DFT results

Zr6B2CS3(1 0 0) [C2/m, no. 12], 22.5 Å film | BEEF-vdW (remark: doubtful: it includes the strain energy of another functional's geometry) | specific surface energy: 1.3 J/m²
hexagonal NbB2, Ba(Nb), 1 in 8 | mBEEF | average DOS within approximately ±0.4 eV of the Fermi level: 0.331 states/eV per atom
Sn3Ag8 [C2/m, no. 12], Ga(Sn) (next to 11 Ag and 1 Sn), 1 in 9 | r²SCAN+SOC (remark: doubtful: it includes the strain energy of another functional's geometry) | substitutional energy: -0.1 eV
Zn2CdS2Se(11-20) [R3m, no. 160], 3.9 Å film | r²SCAN+D4 | ionization energy: 6.3 eV
PdRb2N2O4Cl2(0 0 1) [Cmce, no. 64], 11.6 Å film | r²SCAN+SOC (remark: doubtful: it includes the strain energy of another functional's geometry) | specific surface energy: 0.1 J/m²
Na2H4BO4Cl [P4/nmm], F substituting for Cl, 1 in 4 | r²SCAN-L | computed widest DOS gap near the Fermi level EF: 5.017 eV | computed gap between the highest occupied and lowest unoccupied levels: 5.017 eV
SnCsSb [P6_3mc, no. 186] | r2SCAN meta-GGA | volume: 42 A^3/atom
Ga3In2P4As [Cm, no. 8], Vac(In)^{0} (next to 4 P), 30-atom cell, from the pure elements | DFT (PBEsol) | energy of formation: 3.7 eV
Al3Co(1 0 0) [P4_2/mnm, no. 136], 15.5 Å film | OFR2 (remark: doubtful: it includes the strain energy of another functional's geometry) | specific surface energy: 2.0 J/m²
Al5Co4Mn(1 1 0) [P4/mmm, no. 123], 6.0 Å film | HISS | average DOS within approximately ±0.2 eV of the Fermi level: 0.270 states/eV per atom | DOS spin polarization near EF: 8.26 % | max. atomic spin moment ms: 4.028 μ_B
HgCd2O3(0 1 0) [Imm2, no. 44], 21.7 Å film | HISS+SOC | ionization energy: 6.8 eV
AlPd9Ti2 [P4/mmm, no. 123], Ga(Al), 1 in 4 | BEEF-vdW | average DOS within approximately ±0.4 eV of the Fermi level: 0.475 states/eV per atom
Zn4Pt3Rh [P4/mmm, no. 123], Mg(Zn), 1 in 16 | HSE06 hybrid DFT | substitutional energy: -0.5 eV
hP12-WB2 [P6_3/mmc, no. 194], Mn(W), 1 in 16 | r2SCAN meta-GGA | a-axis length: 3.004 angstrom | lattice parameter c: 13.90 angstrom | ⟨dNN⟩ (dopant site, 10-fold coordination): 2.300 angstrom | per-atom volume change ΔV/V0: -0.910 %
ZrCuF6(0 0 1) [C2/m, no. 12], 12.4 Å film | r²SCAN+rVV10 | electron affinity: 7.2 eV
Zn2BeSSe2(1 0 0) [Imm2, no. 44], 3.8 Å film | r2SCAN meta-GGA | computed energy gap: 3.3 eV
Zr6CoIn2 [P-62m], Ta substituting for Zr (13-fold site), 1 in 18 | r2SCAN meta-GGA | average DOS within approximately ±0.4 eV of the Fermi level: 1.038 states/eV per atom
CaBa2B2S6 [C2/m, no. 12] | HSE06 hybrid DFT | volume: 24 A^3/atom
PtBiSb [P213], (001) surface, 6.6 Å film | HSE06 hybrid DFT | ionization energy: 4.6 eV
2H-NbS2, As(S), 1 in 16 | rVV10 | substitutional energy: 1.9 eV
MoW3NbC5 [P3m1, no. 156], Vac(C)^{0} (site 2 of 5), 40-atom cell | DFT (PBEsol) | average DOS within approximately ±0.4 eV of the Fermi level: 0.294 states/eV per atom
Ti4BaS8 [R-3m, no. 166], O(i)^{0}, 26-atom cell | r2SCAN meta-GGA | average DOS within approximately ±0.4 eV of the Fermi level: 0.481 states/eV per atom
Al8CoTi3 [P2/m, no. 10], Vac(Ti)^{0} (next to 12 Al), 24-atom cell, from the pure elements | DFT (PBEsol) | energy of formation: 2.2 eV
MnCo2Sn [Fm-3m], Cr substituting for Sn, 1 in 8 | r2SCAN meta-GGA (remark: doubtful) | a-axis length: 5.928 angstrom | ⟨dNN⟩ (dopant site, 8-fold coordination): 2.428 angstrom | per-atom volume change ΔV/V0: -1.150 %
ordered In0.6Ga0.4N [Imm2, no. 44], O(N) (site 3 of 3), 1 in 15 | DFT (PBEsol) | substitutional energy: -2.1 eV
SiO2 [Ibam, no. 72], Ga(Si) (site 1 of 2), 1 in 18 | r2SCAN meta-GGA | M_tot per cell: 1 μ_B | max. atomic spin moment ms: 0.151 μ_B
Al2ScCa2Se6 [C2, no. 5] | r2SCAN meta-GGA | polycrystalline shear wave velocity: 2.801 km s⁻¹ | elastic-constant Debye temperature TD: 321.8 K
Al3Co4Fe(1 1 0) [P4/mmm, no. 123], 4.0 Å film | DFT (PBEsol) | specific surface energy: 2.5 J/m²
CuCoNiS4 [Imma] | r²SCAN+rVV10 | average DOS within approximately ±0.4 eV of the Fermi level: 0.347 states/eV per atom
Ga2Cu5Mg [P4/mmm, no. 123], O(i)^{0}, 32-atom cell | HSE06 hybrid DFT | average DOS within approximately ±0.4 eV of the Fermi level: 0.211 states/eV per atom
Pd2Co(0 0 1) [I4/mmm, no. 139], 5.5 Å film | PBEsol+DMFT | maximum PM-phase persistent d-shell moment: 1.887 μ_B | maximum instantaneous local moment of a d shell: 2.001 μ_B
Mg2YNi [Cmcm], (110) surface, 11.1 Å film | r2SCAN meta-GGA | specific surface energy: 1.2 J/m²